First-principles data

At the harmonic transition-state theory on rev-vdW-DF2 level, the reaction Rh(C2H4)2(Cp)* + H* → Rh(C2H4)2* + CpH* on Si-terminated MnP-type RhSi(011) (axes b < a < c) (remark: this method missed its lab check on barriers; DFT didn't follow the whole path) shows a log10 of the forward rate constant in s⁻¹ (200 °C, per site at unit coverages) of 5.3, a log10 of the forward rate constant in s⁻¹ (300 °C, per site at unit coverages) of 6.8, a log10 of the forward rate constant in s⁻¹ (400 °C, per site at unit coverages) of 7.9 and a log10 of the backward rate constant in s⁻¹ (300 °C, per site at unit coverages) of -10.4.
According to PBEsol on r2SCAN+rVV10 geometries, Ti substituting for Hf at the 180° domain wall on (100) in ferroelectric orthorhombic (Pca2_1) Hf0.5Zr0.5O2 (with the tetragonal pattern reversed and the polar layers in register, cations ordered in planes that alternate along c, charge 0, defect at (0, 0, 0) of the non-polar parent's cell, one defect per 51 Å² of wall, wall moving with oxygen crossing the cation plane) (remark: not checked against measurements; the wall slides freely from some places) has a highest overall climb for the wall to pass the defect (easier direction) of 0.239 eV and a highest overall climb for the wall to pass the defect (harder direction) of 0.249 eV.
At the HSE06 on r2SCAN+rVV10 geometries level, rutile-structured TiO2 with Ti-site Zr substitution (4 in 8 f.u.) (single quasirandom supercell with Cm symmetry at zero stress) (remark: not checked against measurements; its symmetry isn't settled) shows a calculated band gap of 3.85 eV.
At the rev-vdW-DF2 level, COOH adsorbed on Ru(0001) precovered with 1.9 (EtCp) per nm² (1.59 nm² cell) (remark: this method missed its lab check on clean surfaces) shows a formation energy (against H2O(g), CH4(g) and H2(g)) of 1.02 eV.
According to r²SCAN, the complex formed by a gold substitutional and a nitrogen substitutional in silicon (Si) (Cs geometry, charge q = -1) has a mean distance from N to 3 Si neighbours (for the defect's N, 64-site cell, one k-point) of 1.852 Å and a net spin moment of 1 μB.
According to harmonic transition-state theory on RPBE//rev-vdW-DF2, the reaction W(N(CH3)2)* → W(CH3NCH2)* + H* on Si-terminated tetragonal WSi2(112) (remark: the barrier may be too low, as DFT didn't follow the whole path) has a log10 of the forward rate constant in s⁻¹ (200 °C) of 3.8, a log10 of the forward rate constant in s⁻¹ (300 °C) of 5.4, a log10 of the forward rate constant in s⁻¹ (400 °C) of 6.5 and a log10 of the backward rate constant in s⁻¹ (300 °C, per site at unit coverages) of 5.5.
At the r²SCAN level, fluorine interstitial (F_i) in a-In-Ga-Zn-O with In:Ga:Zn = 1:1:4 (site occupied as fluoride at defect charge -1, F sitting 2.05 and 2.18 Å from two Zn cations and 2.14 Å from one In, electron chemical potential at the CBM, ½F2 reference state) (remark: a learned potential made the glass; not checked against measurements; one site in one model; includes a lasting rearrangement of the glass) shows a formation energy (charge -1) of -3.25 eV.
According to r2SCAN on HSE06 geometries, a gold interstitial defect in α-quartz silicon dioxide (P3_221) (charge 0, spin 1/2, about C1 symmetry, nucleus: O with 2 Si at 1.62 to 1.63 Å, 2.65 Å from the atom with the most spin) (remark: this charge is never the stable one) has a quadrupole coupling eQVzz/h of ¹⁷O of -5.34 MHz and a net spin on the atom (in its Voronoi cell) of 0.021 electrons.
At the rev-vdW-DF2 level, the reaction W((CH3)3CN)(N(CH3)2)2* → W((CH3)3CN)(N(CH3)2)* + N(CH3)2* on W(110) (remark: this method puts whole depositions too far uphill) shows a reaction energy (each species adsorbed separately) of -0.48 eV.
According to optB88-vdW//rev-vdW-DF2, the reaction RuCl4* → RuCl3* + Cl* on Al-terminated RuAl(100) (remark: this method puts whole depositions too far uphill; a bond is so stretched that an adsorbate may be little more than its pieces) has a reaction energy (each species adsorbed separately) of -0.29 eV.
According to r2SCAN+rVV10, one HF molecule in borophosphosilicate glass with three B and two P to 14 Si (modelled as Si28B6P4O75) (at one cell's lowest site, centred 2.12 Å from the nearest atom of the undisturbed glass, closest contact H to O 1.47 Å) (remark: not checked against measurements; the glass is a bond-switching model; for the intact gas, which may also react with the glass) has a solution energy (from the free gas, negative if bound) of -0.56 eV and a zero-point correction to the solution energy of 0.08 eV.
At the r2SCAN+rVV10 level, single Zr adatom on a defect-free, free-standing h-BN monolayer (adsorption minimum, periodically repeated 72-atom sheet) shows a highest filled level relative to the vacuum (on the atom's side) of -3.16 eV and a lowest empty level relative to the vacuum (on the atom's side) of -2.03 eV.
At the PBE0-D3(BJ)//ωB97X-D3(BJ) level, the Co(SiH3)⁻ + CO⁺ ion-pair channel of gas-phase Co(SiH3)(CO) under electron impact (remark: not checked against measurements; the double hybrid and the other functionals disagree; a ground state's spin is unsure) shows a thermochemical threshold energy at 0 K of 14.53 eV.
According to one-shot HSE06 on r2SCAN+rVV10 orbitals and geometries, free-standing TiO2 in the rutile structure (P42/mnm, (110) slab, thickness = 4 cation layers) (2×1 slab, coverage of 4 HF per 38 Å² on each face) (remark: not checked against measurements; these methods wrongly put other TiO2 phases below rutile) has an energy relative to the bulk rutile (P42/mnm) phase and free HF at 0 K of -261.8 meV per cation.
According to HSE, the complex formed by silicon substituting for gallium and the gallium vacancy in β-gallia (C2/m) (charge -1, spin 1/2, on the Ga site with 4 O at a mean 1.84 Å and the Ga site with 4 O at a mean 1.84 Å, about Cs symmetry, nucleus: Ga with 6 O at 1.91 to 2.12 Å, 2.01 Å from the atom with the most spin) (remark: this charge is never the stable one; the isotropic part lacks core polarization) has an isotropic ⁶⁹Ga hyperfine coupling a of -79.3 MHz and an axial ⁶⁹Ga hyperfine coupling b (A∥ = a + 2b) of 0.73 MHz.
According to GGA-PBEsol, t-phase ZrO2 (space group P42/nmc) with 12.5 cation% Ti (in-plane lattice fixed to the polar phase's (001) plane at 0% biaxial strain, most stable orientation of this phase, one Zr28Ti4O64 special quasirandom structure) (remark: not checked against measurements; the tetragonal cell is distorted, and is tetragonal only on average) has a shortest edge of the pseudocubic cell of 5.007 Å, a middle edge of the pseudocubic cell of 5.068 Å and a longest edge of the pseudocubic cell of 5.241 Å.
At the r²SCAN level, niobium metal (Nb) (Im-3m) (fully relaxed (123)[11-1] shear deformation) (remark: not checked against measurements; the structure may change to another form before the highest stress) shows an engineering shear strain at the peak stress of 24.5 %.
At the rev-vdW-DF2 level, one Cu atom filling a single Si vacancy 0.6 Å beneath the Co/Si-terminated (100) facet of CoSi (remark: this method missed its lab check on pure metals) shows a segregation energy (from the like site 4.4 Å deep, negative if this site is favored) of -0.05 eV.
According to HSE06 on r2SCAN geometries, a Ga atom (neighbours O at 1.84, 1.84, 1.90 and 1.92 Å; nearest metal Zn at 3.02 Å; 4.48 Å from the defect) at an O vacancy (charge +1; the missing O was bonded to 1 In and 3 Zn; nearest metals In at 1.9 Å, Zn at 2.3 Å, Zn at 2.3 Å, Zn at 2.5 Å and Ga at 3.8 Å) in a-InGaZnO4 at a low density of 5.24 g/cm³ (remark: not checked against measurements; a learned potential made the glass; this method's Ga and In couplings were 30 to 70% too small in two measured radicals; the isotropic part lacks core polarization; this form is never the stable one in HSE06) has an isotropic ⁶⁹Ga hyperfine coupling of 103 MHz, a principal ⁶⁹Ga hyperfine value (smallest in size) of 99.0 MHz, a principal ⁶⁹Ga hyperfine value (middle in size) of 99.0 MHz and a principal ⁶⁹Ga hyperfine value (largest in size) of 109 MHz.
At the optB88-vdW//rev-vdW-DF2 level, the reaction AlH3Cl* → AlH2Cl* + H* on Cu(111) (remark: this method puts whole depositions too far uphill) shows a reaction energy (each species adsorbed separately) of -0.04 eV.
According to DD-RSH-CAM, a titanium interstitial defect in 3C-silicon carbide (remark: a lower state may be missing; this method missed its lab check) has a highest stable charge of 4 e and a lowest stable charge of 0.00 e.
At the ωB97M-V without VV10//ωB97X-D3(BJ) level, gaseous InBr3(NCMe) (name: (acetonitrile)tribromoindium) (remark: not checked against measurements) shows a mean static electronic polarizability of 19.8 Å³.
At the r²SCAN level, P21/c Hf0.5Zr0.5O2 with 12.5% of the cations replaced by In and 12.5% by Ta (cell and ions relaxed to zero stress, single Hf12Zr12In4Ta4O64 SQS cell) (remark: not checked against measurements) shows a calculated band gap (counting any defect levels) of 3.87 eV.
At the r²SCAN level, an O atom (bonded to 2 In and 1 Ga; to 3 In and 1 Ga without the defect; 1.68 Å from the defect) at interstitial H (charge -1; as a hydroxyl; nearest metals Ga at 2.5 Å, In at 2.6 Å, In at 2.7 Å, Ga at 2.8 Å and In at 3.1 Å) in amorphous In-Ga-Zn oxide (In:Ga:Zn = 4:1:1) (remark: not checked against measurements; a learned potential made the glass; metals trap two of the electrons, and in HSE06 such forms are almost never as stable as charge +1; includes a lasting rearrangement of the glass; without the cell's charged background, about 0.2 eV higher per unit of positive charge; with the core hole its sign may differ) shows an initial-state O 1s binding-energy shift (relative to its element's mean in the defect-free film) of -0.13 eV and an initial-state O 1s binding-energy shift (relative to the same atom without the defect) of -0.11 eV.
According to B2GP-PLYP-D3(BJ)//ωB97X-D3(BJ), gaseous WCp(NO) (name: (cyclopentadienyl)(nitrosyl)tungsten) (remark: a ground state's spin is unsure) has an electronic energy of the quintet relative to the triplet of 0.07 eV and an electronic energy of the singlet relative to the triplet of -0.64 eV.
At the optB88-vdW//rev-vdW-DF2 level, an adlayer of TaCp on Si-terminated TaSi2(10-12) (1.53 nm² cell) (remark: not checked against measurements; the surface itself rearranges) shows a mean formation energy per adsorbate (2.0 per nm², against Ta(s), CH4(g) and H2(g)) of 3.73 eV, a mean formation energy per adsorbate (2.6 per nm², against Ta(s), CH4(g) and H2(g)) of 3.85 eV, a mean formation energy per adsorbate (3.3 per nm², against Ta(s), CH4(g) and H2(g)) of 4.08 eV and a mean formation energy per adsorbate (3.9 per nm², against Ta(s), CH4(g) and H2(g)) of 4.34 eV.
According to r2SCAN with semicore states, an In atom (bonded to 5 O at 2.10 to 2.30 Å) in amorphous In-Zn oxide (In:Zn = 1:2) (defect-free, quenched sample 1) (remark: such values missed their lab check, which had only other elements; a learned potential made the glass) has a quadrupole coupling C_Q of ¹¹⁵In of -280 MHz.
At the ωB97M-V//ωB97X-D3(BJ) level, gaseous OsI (name: osmium monoiodide) shows a Os 6s share of the extra electron's orbital in the relaxed anion of 41 %, a I 5p share of the extra electron's orbital in the relaxed anion of 27 %, a Os 5d share of the extra electron's orbital in the relaxed anion of 18 %, a share of the extra electron's orbital in the relaxed anion that lies outside the free atoms' occupied shells of 12 % and a root-mean-square radius of the extra electron's orbital in the relaxed anion of 2.3 Å.
At the rev-vdW-DF2 level, the Al(CH3CH(CH2)CH3)2F surface species on the Al-terminated (110) facet of Al3Ta shows a shortest bond from adsorbate Al to surface Al of 2.63 Å, a shortest bond from adsorbate Al to surface Ta of 2.81 Å, a shortest bond from adsorbate C to surface Al of 2.19 Å, a shortest bond from adsorbate F to surface Al of 1.87 Å, a longest Al-C bond length within the adsorbate of 2.32 Å and a longest C-C bond length within the adsorbate of 1.54 Å.
According to LAK on r2SCAN geometries, an O atom (bonded to 2 In and 1 Ga; to 2 In, 1 Ga and 1 Zn without the defect; 3.02 Å from the defect) at an O vacancy (charge +2; the missing O was bonded to 3 In and 1 Zn; nearest metals In at 2.4 Å, In at 2.4 Å, In at 2.4 Å, Zn at 2.9 Å and In at 3.2 Å) in amorphous In-Ga-Zn oxide (In:Ga:Zn = 3:1:2) (remark: such values missed their lab check; a learned potential made the glass) has a quadrupole coupling C_Q of ¹⁷O of -3.11 MHz.
According to optB88-vdW//rev-vdW-DF2, splitting of chemisorbed SiH2F into adsorbed SiHF and a hydrogen adatom on Si-terminated MoSi2(112) with the tetragonal structure (remark: not checked against measurements) has a reaction energy (each species adsorbed separately) of -0.25 eV.
According to r2SCAN+rVV10, wurtzite AlN co-doped with Zn (16.7% of cation sites) and Hf (16.7% of cation sites) ((0001) film, ε_xx = ε_yy = +1%, single SQS cell (Al32Zn8Hf8N48)) has a mean Born effective charge of Al (perpendicular to c) of 2.64 e, a mean Born effective charge of Al (along c) of 2.78 e, a mean Born effective charge of Zn (perpendicular to c) of 1.86 e, a mean Born effective charge of Zn (along c) of 1.97 e, a mean Born effective charge of Hf (perpendicular to c) of 3.61 e and a mean Born effective charge of Hf (along c) of 4.18 e.